* rock salt yttrium monosulfide (0 0 1) surface (#225), 8.3 Å thin film: r2SCAN+rVV10 density of electronic states g(E) within roughly 0.2 eV on either side of the Fermi level 0.315 states/eV per atom
* wurtzite magnesium telluride (112̄0) surface, 11.4 Å thin film: PW91 EA 3.17 eV
* lanthanum tantalate (0 0 1) surface (#12), 14.2 Å thin film: revPBE EA 2.41 eV
* TiCrSe2 (P-3m1), (10-10) surface, 12.7 Å film: PBE density of electronic states g(E) within roughly 0.2 eV on either side of the Fermi level 0.499 states/eV per atom, spin polarization near the Fermi level 22.94 %, largest single-site spin moment (m_max) 3.401 μB
* H4FeO2Cl2 (C2/m): r2SCAN largest single-site spin moment (m_max) 3.661 μB
* bismuth(III) telluride (#166), two-dimensional crystal, number of layers: 3: r2SCAN+rVV10 electron band mass 0.10 m₀
* In2Ga3As5 (R3m), (11-20) surface, 8.2 Å film: PBE EA 3.88 eV
* alpha-cristobalite silicon dioxide (0 0 1) surface, 8.8 Å thin film: PBE avg. NN distance r_NN 1.596 angstrom, vertical distance between the film's topmost and bottommost nuclei 8.084 angstrom, shortest nearest-neighbor distance 1.523 angstrom